Relaxed structures from a DFT study of SiH2CH3 adsorbed on Co/Si-terminated CoSi(100) precovered with 1.9 (EtCp) per nm²

They can include metastable forms and reference structures, such as a clean host or a free molecule. Learned potentials proposed many of the starting structures, and made any amorphous part.

A slab (C22Co64H32Si65), relaxed in rev-vdW-DF2 with the first 64 atoms held:
183
Lattice="12.4992 0 0 0 12.4992 0 0 0 25" pbc="T T F"
Co 0 2.219 6
Co 6.25 2.219 6
Co 3.125 5.344 6
Co 9.374 5.344 6
Co 0 8.469 6
Co 6.25 8.469 6
Co 3.125 11.594 6
Co 9.374 11.594 6
Si 0.983 0 6.055
Si 7.232 0 6.055
Si 4.107 3.125 6.055
Si 10.357 3.125 6.055
Si 0.983 6.25 6.055
Si 7.232 6.25 6.055
Si 4.107 9.374 6.055
Si 10.357 9.374 6.055
Si 4.687 0.58 6.874
Si 10.937 0.58 6.874
Co 2.468 1.562 6.929
Co 8.718 1.562 6.929
Si 1.562 3.704 6.874
Si 7.812 3.704 6.874
Co 5.593 4.687 6.929
Co 11.842 4.687 6.929
Si 4.687 6.829 6.874
Si 10.937 6.829 6.874
Co 2.468 7.812 6.929
Co 8.718 7.812 6.929
Si 1.562 9.954 6.874
Si 7.812 9.954 6.874
Co 5.593 10.937 6.929
Co 11.842 10.937 6.929
Co 4.687 2.468 8.21
Co 10.937 2.468 8.21
Co 1.562 5.593 8.21
Co 7.812 5.593 8.21
Co 4.687 8.718 8.21
Co 10.937 8.718 8.21
Co 1.562 11.842 8.21
Co 7.812 11.842 8.21
Si 0.58 1.562 8.264
Si 6.829 1.562 8.264
Si 3.704 4.687 8.264
Si 9.954 4.687 8.264
Si 0.58 7.812 8.264
Si 6.829 7.812 8.264
Si 3.704 10.937 8.264
Si 9.954 10.937 8.264
Co 5.344 0 9.139
Co 11.594 0 9.139
Si 3.125 0.983 9.084
Si 9.374 0.983 9.084
Co 2.219 3.125 9.139
Co 8.469 3.125 9.139
Si 0 4.107 9.084
Si 6.25 4.107 9.084
Co 5.344 6.25 9.139
Co 11.594 6.25 9.139
Si 3.125 7.232 9.084
Si 9.374 7.232 9.084
Co 2.219 9.374 9.139
Co 8.469 9.374 9.139
Si 0 10.357 9.084
Si 6.25 10.357 9.084
Co 6.265 2.224 10.424
Co 12.496 2.226 10.44
Co 9.4 5.343 10.422
Co 3.15 5.352 10.415
Co 0.007 8.482 10.425
Co 6.255 8.468 10.421
Co 3.139 11.588 10.409
Co 9.39 11.59 10.416
Si 0.987 -0.001 10.485
Si 7.227 0.002 10.475
Si 4.114 3.119 10.491
Si 10.363 3.131 10.505
Si 0.982 6.264 10.488
Si 7.234 6.251 10.489
Si 4.101 9.358 10.496
Si 10.356 9.37 10.507
Si 4.698 0.546 11.341
Si 10.95 0.597 11.296
Co 2.494 1.527 11.295
Co 8.745 1.539 11.275
Si 1.582 3.705 11.276
Si 7.825 3.685 11.29
Co 5.609 4.674 11.336
Co 2.467 7.787 11.324
Co 8.721 7.771 11.325
Si 1.56 9.948 11.293
Si 7.819 9.93 11.284
Co 5.587 10.919 11.326
Co 11.855 4.677 11.355
Si 4.701 6.8 11.351
Si 10.954 6.802 11.353
Co 11.834 10.958 11.353
Co 4.698 2.44 12.591
Co 1.639 5.623 12.579
Co 7.878 5.577 12.584
Co 4.689 8.688 12.601
Co 10.944 8.692 12.61
Co 7.838 11.842 12.569
Co 1.617 11.866 12.591
Si 0.664 1.522 12.778
Co 10.989 2.45 12.758
Si 3.748 4.683 12.829
Si 9.992 4.676 12.848
Si 3.723 10.925 12.825
Si 6.824 1.524 12.862
Si 0.589 7.786 12.88
Si 6.838 7.764 12.865
Si 9.99 10.891 12.874
Si 9.352 0.868 13.353
Co 8.469 3.037 13.384
Co 2.227 3.096 13.35
Si 6.365 3.989 13.449
Co 8.44 9.338 13.375
Co 2.178 9.366 13.382
Si 6.333 10.24 13.427
Si 0.153 4.048 13.453
Co 5.426 6.097 13.541
Si 0.072 10.312 13.467
Co 5.408 12.35 13.527
Co 11.588 12.467 13.529
Si 3.173 0.941 13.6
Co 11.662 6.107 13.563
Si 3.147 7.215 13.599
Si 9.392 7.184 13.58
Si 11.311 1.712 14.981
H 11.764 0.028 15.096
H 8.683 9.5 15.349
C 4.515 5.864 15.391
C 10.735 5.879 15.422
C 4.536 12.126 15.4
C 9.549 6.795 15.54
C 3.341 0.52 15.574
H 0.045 2.279 15.636
H 4.44 4.796 15.574
C 3.331 6.772 15.562
H 4.475 11.055 15.574
C 5.687 0.417 15.66
H 2.409 3.247 15.718
H 10.656 4.819 15.662
C 5.673 6.643 15.653
C 11.889 6.674 15.662
H 2.38 9.473 15.745
H 6.687 0.019 15.834
H 2.397 0.089 15.93
H 6.656 6.223 15.856
H 0.373 6.266 15.893
H 2.396 6.343 15.939
H 8.612 6.394 15.942
C 5.241 1.712 16.14
C 5.24 7.944 16.135
C 11.45 8.001 16.067
C 10.08 8.058 16.078
H 9.089 1.302 16.167
C 3.867 1.753 16.175
C 3.869 7.999 16.17
H 10.637 10.843 16.2
H 12.119 8.828 16.3
C 9.193 9.225 16.331
C 10.03 1.83 16.38
H 5.905 2.528 16.433
H 5.911 8.754 16.428
C 2.985 2.875 16.608
H 9.783 2.886 16.579
C 2.997 9.123 16.615
H 3.612 9.982 16.923
C 9.864 10.471 16.887
H 3.595 3.721 16.958
H 8.346 8.914 16.97
H 9.13 11.277 17.035
H 10.473 1.408 17.297
H 1.362 1.637 17.402
H 1.431 7.879 17.52
C 1.993 2.482 17.709
C 2.063 8.742 17.771
H 10.338 10.259 17.859
H 1.328 3.324 17.954
H 1.401 9.581 18.034
H 2.533 2.192 18.623
H 2.652 8.478 18.663

A slab (C22Co64H32Si65), relaxed in rev-vdW-DF2 with the first 64 atoms held:
183
Lattice="12.4992 0 0 0 12.4992 0 0 0 25" pbc="T T F"
Co 0 2.219 6
Co 6.25 2.219 6
Co 3.125 5.344 6
Co 9.374 5.344 6
Co 0 8.469 6
Co 6.25 8.469 6
Co 3.125 11.594 6
Co 9.374 11.594 6
Si 0.983 0 6.055
Si 7.232 0 6.055
Si 4.107 3.125 6.055
Si 10.357 3.125 6.055
Si 0.983 6.25 6.055
Si 7.232 6.25 6.055
Si 4.107 9.374 6.055
Si 10.357 9.374 6.055
Si 4.687 0.58 6.874
Si 10.937 0.58 6.874
Co 2.468 1.562 6.929
Co 8.718 1.562 6.929
Si 1.562 3.704 6.874
Si 7.812 3.704 6.874
Co 5.593 4.687 6.929
Co 11.842 4.687 6.929
Si 4.687 6.829 6.874
Si 10.937 6.829 6.874
Co 2.468 7.812 6.929
Co 8.718 7.812 6.929
Si 1.562 9.954 6.874
Si 7.812 9.954 6.874
Co 5.593 10.937 6.929
Co 11.842 10.937 6.929
Co 4.687 2.468 8.21
Co 10.937 2.468 8.21
Co 1.562 5.593 8.21
Co 7.812 5.593 8.21
Co 4.687 8.718 8.21
Co 10.937 8.718 8.21
Co 1.562 11.842 8.21
Co 7.812 11.842 8.21
Si 0.58 1.562 8.264
Si 6.829 1.562 8.264
Si 3.704 4.687 8.264
Si 9.954 4.687 8.264
Si 0.58 7.812 8.264
Si 6.829 7.812 8.264
Si 3.704 10.937 8.264
Si 9.954 10.937 8.264
Co 5.344 0 9.139
Co 11.594 0 9.139
Si 3.125 0.983 9.084
Si 9.374 0.983 9.084
Co 2.219 3.125 9.139
Co 8.469 3.125 9.139
Si 0 4.107 9.084
Si 6.25 4.107 9.084
Co 5.344 6.25 9.139
Co 11.594 6.25 9.139
Si 3.125 7.232 9.084
Si 9.374 7.232 9.084
Co 2.219 9.374 9.139
Co 8.469 9.374 9.139
Si 0 10.357 9.084
Si 6.25 10.357 9.084
Co 0.015 2.227 10.422
Co 6.261 2.23 10.421
Co 3.156 5.359 10.422
Co 9.393 5.359 10.411
Co 0.017 8.472 10.415
Co 6.277 8.474 10.419
Co 3.13 11.588 10.418
Co 9.385 11.584 10.419
Si 4.115 3.138 10.492
Si 10.36 3.129 10.489
Si 7.238 6.248 10.506
Si 0.992 6.257 10.484
Si 4.112 9.386 10.474
Si 10.355 9.368 10.495
Si 0.976 12.481 10.495
Si 7.226 12.485 10.486
Si 4.683 0.574 11.29
Si 10.94 0.569 11.29
Co 2.473 1.528 11.297
Co 8.727 1.523 11.288
Si 1.592 3.689 11.293
Si 7.819 3.685 11.296
Co 11.864 4.673 11.334
Si 4.727 6.818 11.309
Si 10.954 6.796 11.34
Co 2.474 7.814 11.325
Si 1.569 9.923 11.345
Si 7.822 9.936 11.338
Co 5.586 10.918 11.319
Co 11.839 10.903 11.33
Co 5.614 4.674 11.371
Co 8.73 7.796 11.369
Co 4.722 2.488 12.587
Co 10.989 2.489 12.594
Co 1.652 5.598 12.581
Co 7.853 5.558 12.599
Co 4.736 8.748 12.562
Co 10.97 8.685 12.583
Co 1.563 11.803 12.597
Co 7.815 11.836 12.584
Si 0.619 1.523 12.841
Si 6.851 1.551 12.837
Si 9.987 4.664 12.825
Si 0.592 7.789 12.832
Si 6.837 7.824 12.809
Si 3.767 4.668 12.862
Si 3.703 10.898 12.875
Si 9.96 10.9 12.866
Si 3.195 0.915 13.436
Si 9.45 0.911 13.425
Co 8.506 3.038 13.363
Co 2.239 3.055 13.398
Si 3.258 7.171 13.41
Co 5.303 12.491 13.378
Co 11.56 12.477 13.382
Si 0.148 4.008 13.451
Co 11.703 6.072 13.52
Co 5.373 6.225 13.533
Co 8.495 9.285 13.52
Si 6.356 3.982 13.619
Si 9.407 7.173 13.578
Co 2.274 9.21 13.562
Si 6.264 10.344 13.58
Si 12.494 10.297 13.58
H 12.087 6.121 15.052
H 11.865 0.152 15.343
H 5.749 0.371 15.447
C 6.214 5.665 15.403
C 1.317 9.002 15.417
C 7.587 9.09 15.411
H 7.202 6.118 15.47
Si 10.471 6.348 15.473
C 0.171 9.964 15.538
C 6.028 4.183 15.564
H 2.136 6.041 15.608
H 1.182 7.941 15.628
H 7.478 8.033 15.646
C 8.776 9.835 15.627
C 6.438 10.047 15.555
H 9.38 4.118 15.727
C 4.983 6.3 15.682
C 2.504 9.741 15.669
H 9.743 9.385 15.838
H 4.88 7.355 15.944
H 3.468 9.292 15.906
H 1.405 1.454 16.043
H 11.73 9.601 15.969
H 5.498 9.691 15.993
H 6.812 3.64 16.104
C 4.642 4.047 16.052
C 4.034 5.271 16.124
C 2.124 11.086 16.075
C 0.758 11.206 16.066
C 8.4 11.171 16.053
C 7.033 11.285 16.081
H 1.678 3.694 16.228
H 4.166 3.087 16.256
H 2.833 11.877 16.32
H 9.111 11.96 16.3
C 12.413 12.405 16.31
H 7.745 1.533 16.394
C 9.867 4.831 16.416
C 6.215 12.486 16.402
C 2.635 5.614 16.508
H 10.785 7.428 16.472
C 0.642 1.152 16.779
H 12.443 1.992 16.9
H 10.715 4.31 16.89
C 1.797 4.452 17.018
H 11.587 12.146 16.998
H 5.348 12.184 17.02
C 6.984 1.115 17.074
H 9.15 5.117 17.201
H 2.657 6.438 17.245
H 0.792 4.79 17.31
H 6.31 1.926 17.379
H 1.144 0.98 17.743
H 2.263 3.967 17.89
H 7.502 0.748 17.974

A slab (C22Co64H32Si65), relaxed in rev-vdW-DF2 with the first 64 atoms held:
183
Lattice="12.4992 0 0 0 12.4992 0 0 0 25" pbc="T T F"
Co 0 2.219 6
Co 6.25 2.219 6
Co 3.125 5.344 6
Co 9.374 5.344 6
Co 0 8.469 6
Co 6.25 8.469 6
Co 3.125 11.594 6
Co 9.374 11.594 6
Si 0.983 0 6.055
Si 7.232 0 6.055
Si 4.107 3.125 6.055
Si 10.357 3.125 6.055
Si 0.983 6.25 6.055
Si 7.232 6.25 6.055
Si 4.107 9.374 6.055
Si 10.357 9.374 6.055
Si 4.687 0.58 6.874
Si 10.937 0.58 6.874
Co 2.468 1.562 6.929
Co 8.718 1.562 6.929
Si 1.562 3.704 6.874
Si 7.812 3.704 6.874
Co 5.593 4.687 6.929
Co 11.842 4.687 6.929
Si 4.687 6.829 6.874
Si 10.937 6.829 6.874
Co 2.468 7.812 6.929
Co 8.718 7.812 6.929
Si 1.562 9.954 6.874
Si 7.812 9.954 6.874
Co 5.593 10.937 6.929
Co 11.842 10.937 6.929
Co 4.687 2.468 8.21
Co 10.937 2.468 8.21
Co 1.562 5.593 8.21
Co 7.812 5.593 8.21
Co 4.687 8.718 8.21
Co 10.937 8.718 8.21
Co 1.562 11.842 8.21
Co 7.812 11.842 8.21
Si 0.58 1.562 8.264
Si 6.829 1.562 8.264
Si 3.704 4.687 8.264
Si 9.954 4.687 8.264
Si 0.58 7.812 8.264
Si 6.829 7.812 8.264
Si 3.704 10.937 8.264
Si 9.954 10.937 8.264
Co 5.344 0 9.139
Co 11.594 0 9.139
Si 3.125 0.983 9.084
Si 9.374 0.983 9.084
Co 2.219 3.125 9.139
Co 8.469 3.125 9.139
Si 0 4.107 9.084
Si 6.25 4.107 9.084
Co 5.344 6.25 9.139
Co 11.594 6.25 9.139
Si 3.125 7.232 9.084
Si 9.374 7.232 9.084
Co 2.219 9.374 9.139
Co 8.469 9.374 9.139
Si 0 10.357 9.084
Si 6.25 10.357 9.084
Co 6.265 2.225 10.425
Co 12.495 2.226 10.441
Co 9.4 5.342 10.424
Co 3.15 5.351 10.415
Co 0.009 8.479 10.423
Co 6.256 8.468 10.42
Co 3.139 11.588 10.409
Co 9.39 11.591 10.416
Si 0.988 -0.001 10.485
Si 7.226 0.003 10.473
Si 4.114 3.118 10.491
Si 10.363 3.13 10.508
Si 0.983 6.262 10.488
Si 7.235 6.251 10.492
Si 4.102 9.358 10.496
Si 10.358 9.37 10.501
Si 4.698 0.546 11.342
Si 10.95 0.597 11.296
Co 2.493 1.526 11.297
Co 8.744 1.541 11.274
Si 1.582 3.703 11.277
Si 7.826 3.688 11.291
Co 5.612 4.674 11.337
Co 2.469 7.785 11.323
Co 8.721 7.772 11.325
Si 1.562 9.947 11.291
Si 7.818 9.93 11.283
Co 5.587 10.918 11.326
Co 11.837 10.958 11.348
Co 11.854 4.674 11.36
Si 4.702 6.8 11.351
Si 10.954 6.799 11.353
Co 4.698 2.439 12.592
Co 1.638 5.62 12.578
Co 7.882 5.583 12.592
Co 4.69 8.687 12.601
Co 10.948 8.694 12.598
Co 7.836 11.845 12.566
Co 1.618 11.864 12.592
Si 0.663 1.518 12.786
Co 10.988 2.444 12.764
Si 3.748 4.682 12.828
Si 3.724 10.923 12.826
Si 6.823 1.524 12.862
Si 9.991 4.676 12.856
Si 0.589 7.782 12.871
Si 6.841 7.765 12.868
Si 9.989 10.895 12.853
Si 9.347 0.868 13.352
Co 8.468 3.038 13.386
Co 2.227 3.094 13.352
Si 6.366 3.989 13.449
Co 8.443 9.345 13.373
Co 2.179 9.363 13.379
Si 6.335 10.24 13.428
Si 0.153 4.042 13.457
Co 5.427 6.096 13.538
Si 0.074 10.308 13.462
Co 5.408 12.347 13.528
Co 11.584 12.458 13.532
Si 3.173 0.94 13.602
Co 11.666 6.098 13.568
Si 3.15 7.212 13.6
Si 9.4 7.199 13.582
Si 11.306 1.689 14.989
H 11.722 12.486 15.105
C 4.519 5.856 15.389
C 10.726 5.92 15.441
H 8.727 9.553 15.361
C 4.532 12.117 15.398
C 3.341 0.517 15.575
H 0.039 2.257 15.647
H 4.445 4.788 15.571
C 5.679 6.635 15.648
C 11.928 6.648 15.649
C 3.336 6.764 15.564
C 9.591 6.902 15.552
H 4.466 11.046 15.569
C 5.687 0.403 15.658
H 2.418 3.246 15.731
H 10.591 4.865 15.679
H 6.685 0 15.834
H 6.664 6.214 15.846
H 2.368 9.453 15.783
H 2.395 0.089 15.932
H 0.386 6.187 15.889
H 2.402 6.335 15.942
H 8.648 6.565 15.997
C 11.571 8.011 16.009
C 10.209 8.157 16.02
C 5.246 1.699 16.142
C 5.247 7.936 16.131
H 9.123 1.177 16.195
C 3.873 1.746 16.179
C 3.877 7.989 16.173
H 12.284 8.814 16.195
C 9.435 9.411 16.235
H 10.104 10.287 16.213
C 10.014 1.796 16.38
H 5.914 2.51 16.437
H 5.916 8.747 16.42
H 9.676 2.836 16.516
C 2.996 2.87 16.617
C 3.007 9.108 16.637
H 3.624 9.97 16.931
H 3.611 3.712 16.969
H 10.484 1.465 17.321
H 1.37 1.636 17.412
C 8.586 9.413 17.51
H 1.477 7.848 17.582
H 7.93 8.532 17.556
H 7.954 10.314 17.562
C 2.007 2.476 17.722
C 2.108 8.716 17.817
H 1.349 3.32 17.976
H 1.445 9.548 18.1
H 9.232 9.396 18.4
H 2.55 2.176 18.63
H 2.723 8.457 18.692
